r2SCAN molecular dynamics predicts that the recoil ejection of HfF from the surface of F-modified a-HfO2 (O → 2 F, 7.5 per nm²), initially bare (HfF given 15.19 eV along the outward surface normal as one unit, bound by 1 Hf-O and 5 Hf-F bonds, Hf 2.21 Å beneath the top atom, 1.19 nm² cell, T = 0 K, one MD run, leaving fragment counted as the kicked atoms and any ligands that stayed on them, without those that detached) (remark: may be off, as the trajectory didn't conserve energy well; a learned potential made the glass) has a departing fragment's kinetic energy normal to the surface at 142.19 fs of 4.19 eV, a departing fragment's kinetic energy normal to the surface at 166.19 fs of 4.54 eV, a departing fragment's kinetic energy normal to the surface at 190.19 fs of 5.04 eV, a departing fragment's kinetic energy normal to the surface at 214.19 fs of 4.05 eV and a departing fragment's kinetic energy normal to the surface at 241.14 fs of 2.88 eV.